{"compound": "Hf5N2", "space_group": "C2/c", "system": "dilute Cu impurity", "method": "r²SCAN", "E_sol(Cu) [eV]": 1.81, "E_sol(Cu) at the solubility limit [eV]": 2.35, "relaxation volume of the Cu solute [Å3]": 14.1, "enthalpy of solution at saturation relative to that from the pure element [eV]": 0.54}
{"compound": "Al2Ti5N3", "space_group": "R-3m", "system": "dilute Cu impurity", "method": "r²SCAN", "E_sol(Cu) [eV]": 0.56, "E_sol(Cu) at the solubility limit [eV]": 0.69, "relaxation volume of the Cu solute [Å3]": -0.9, "enthalpy of solution at saturation relative to that from the pure element [eV]": 0.14}
{"compound": "RuB", "space_group": "P-6m2", "system": "dilute Cu solute", "method": "r²SCAN", "E_sol(Cu) [eV]": 2.16, "E_sol(Cu) at the solubility limit [eV]": 2.16, "relaxation volume of the Cu solute [Å3]": -0.5, "enthalpy of solution at saturation relative to that from the pure element [eV]": 0.00}
{"compound": "LaTa2Ir2", "space_group": "I4/mmm", "system": "dilute Cu impurity", "method": "r²SCAN", "E_sol(Cu) [eV]": 0.34, "E_sol(Cu) at the solubility limit [eV]": 0.39, "relaxation volume of the Cu solute [Å3]": -7.7, "enthalpy of solution at saturation relative to that from the pure element [eV]": 0.05}
{"compound": "Zr4CN3", "space_group": "R-3m", "system": "dilute Cu impurity", "method": "r²SCAN", "E_sol(Cu) [eV]": 1.75, "E_sol(Cu) at the solubility limit [eV]": 1.75, "relaxation volume of the Cu solute [Å3]": -1.1, "enthalpy of solution at saturation relative to that from the pure element [eV]": 0.00}
{"compound": "Nb2V2C3", "space_group": "C2/m", "system": "dilute Cu solute", "method": "r²SCAN", "E_sol(Cu) [eV]": 2.52, "E_sol(Cu) at the solubility limit [eV]": 2.52, "relaxation volume of the Cu solute [Å3]": 0.8, "enthalpy of solution at saturation relative to that from the pure element [eV]": 0.00}
{"compound": "Co13Ga3", "space_group": "Amm2", "system": "dilute Cu impurity", "method": "r²SCAN", "E_sol(Cu) [eV]": 0.17, "E_sol(Cu) at the solubility limit [eV]": 0.17, "relaxation volume of the Cu solute [Å3]": -2.3, "enthalpy of solution at saturation relative to that from the pure element [eV]": 0.00}
{"compound": "Ti3Si", "space_group": "P6_3/mmc", "system": "dilute Cu impurity", "method": "r²SCAN", "E_sol(Cu) [eV]": -0.41, "E_sol(Cu) at the solubility limit [eV]": -0.06, "relaxation volume of the Cu solute [Å3]": 0.2, "enthalpy of solution at saturation relative to that from the pure element [eV]": 0.35}
{"compound": "Fe3Co", "space_group": "P4/mmm", "system": "dilute Cu impurity", "method": "r²SCAN", "E_sol(Cu) [eV]": 0.65, "E_sol(Cu) at the solubility limit [eV]": 0.65, "relaxation volume of the Cu solute [Å3]": 1.3, "enthalpy of solution at saturation relative to that from the pure element [eV]": 0.00}
{"compound": "HfFe3", "space_group": "P6_3/mmc", "system": "dilute Cu impurity", "method": "r²SCAN", "E_sol(Cu) [eV]": 0.25, "E_sol(Cu) at the solubility limit [eV]": 0.25, "relaxation volume of the Cu solute [Å3]": 0.7, "enthalpy of solution at saturation relative to that from the pure element [eV]": 0.00}
{"compound": "MnFe4Ga", "space_group": "P-1", "system": "dilute Cu impurity", "method": "r²SCAN", "E_sol(Cu) [eV]": 0.15, "E_sol(Cu) at the solubility limit [eV]": 0.40, "relaxation volume of the Cu solute [Å3]": -2.7, "enthalpy of solution at saturation relative to that from the pure element [eV]": 0.25}
{"compound": "D1a WNi4", "system": "dilute Cu impurity", "method": "r²SCAN", "E_sol(Cu) [eV]": 0.23, "E_sol(Cu) at the solubility limit [eV]": 0.23, "relaxation volume of the Cu solute [Å3]": 1.1, "enthalpy of solution at saturation relative to that from the pure element [eV]": 0.00}
{"compound": "Ta4Nb2W3", "space_group": "P-3m1", "system": "dilute Cu impurity", "method": "r²SCAN", "E_sol(Cu) [eV]": 0.50, "E_sol(Cu) at the solubility limit [eV]": 0.53, "relaxation volume of the Cu solute [Å3]": -3.2, "enthalpy of solution at saturation relative to that from the pure element [eV]": 0.03}
{"compound": "Pt7Sb", "space_group": "Fm-3m", "system": "dilute Cu impurity", "method": "r²SCAN", "E_sol(Cu) [eV]": -1.08, "E_sol(Cu) at the solubility limit [eV]": -0.42, "relaxation volume of the Cu solute [Å3]": -8.2, "enthalpy of solution at saturation relative to that from the pure element [eV]": 0.66}
{"compound": "CoIr8", "space_group": "I4/mmm", "system": "dilute Cu impurity", "method": "r²SCAN", "E_sol(Cu) [eV]": 0.30, "E_sol(Cu) at the solubility limit [eV]": 0.30, "relaxation volume of the Cu solute [Å3]": -2.1, "enthalpy of solution at saturation relative to that from the pure element [eV]": 0.00}
{"compound": "α-Zr5Si4", "system": "dilute Cu impurity", "method": "r²SCAN", "E_sol(Cu) [eV]": 0.85, "E_sol(Cu) at the solubility limit [eV]": 1.04, "relaxation volume of the Cu solute [Å3]": 0.8, "enthalpy of solution at saturation relative to that from the pure element [eV]": 0.19}
{"compound": "Ta2MoTc", "space_group": "Fm-3m", "system": "dilute Cu impurity", "method": "r²SCAN", "E_sol(Cu) [eV]": 0.88, "E_sol(Cu) at the solubility limit [eV]": 0.88, "relaxation volume of the Cu solute [Å3]": -2.8, "enthalpy of solution at saturation relative to that from the pure element [eV]": 0.00}
{"compound": "Ta4C2N", "space_group": "R-3m", "system": "dilute Cu impurity", "method": "r²SCAN", "E_sol(Cu) [eV]": 1.49, "E_sol(Cu) at the solubility limit [eV]": 1.49, "relaxation volume of the Cu solute [Å3]": -1.5, "enthalpy of solution at saturation relative to that from the pure element [eV]": 0.00}
{"compound": "Ti6CN", "space_group": "P-31c", "system": "dilute Cu solute", "method": "r²SCAN", "E_sol(Cu) [eV]": 1.43, "E_sol(Cu) at the solubility limit [eV]": 1.78, "relaxation volume of the Cu solute [Å3]": 9.4, "enthalpy of solution at saturation relative to that from the pure element [eV]": 0.35}
{"compound": "Hf2Zr2N3", "space_group": "C2/m", "system": "dilute Cu impurity", "method": "r²SCAN", "E_sol(Cu) [eV]": 1.93, "E_sol(Cu) at the solubility limit [eV]": 2.38, "relaxation volume of the Cu solute [Å3]": 12.5, "enthalpy of solution at saturation relative to that from the pure element [eV]": 0.45}
{"compound": "GaZr4N3", "space_group": "P6_3/mmc", "system": "dilute Cu impurity", "method": "r²SCAN", "E_sol(Cu) [eV]": 0.62, "E_sol(Cu) at the solubility limit [eV]": 0.71, "relaxation volume of the Cu solute [Å3]": -1.0, "enthalpy of solution at saturation relative to that from the pure element [eV]": 0.09}
{"compound": "WIr31", "space_group": "Pm-3m", "system": "dilute Cu impurity", "method": "r²SCAN", "E_sol(Cu) [eV]": -0.29, "E_sol(Cu) at the solubility limit [eV]": -0.29, "relaxation volume of the Cu solute [Å3]": -2.9, "enthalpy of solution at saturation relative to that from the pure element [eV]": 0.00}
{"compound": "D03 Ta3W", "space_group": "Fm-3m", "system": "dilute Cu impurity", "method": "r²SCAN", "E_sol(Cu) [eV]": 0.65, "E_sol(Cu) at the solubility limit [eV]": 0.65, "relaxation volume of the Cu solute [Å3]": -4.9, "enthalpy of solution at saturation relative to that from the pure element [eV]": 0.00}
{"compound": "Hf3NbFe8", "space_group": "P3m1", "system": "dilute Cu solute", "method": "r²SCAN", "E_sol(Cu) [eV]": 0.49, "E_sol(Cu) at the solubility limit [eV]": 0.50, "relaxation volume of the Cu solute [Å3]": -0.7, "enthalpy of solution at saturation relative to that from the pure element [eV]": 0.01}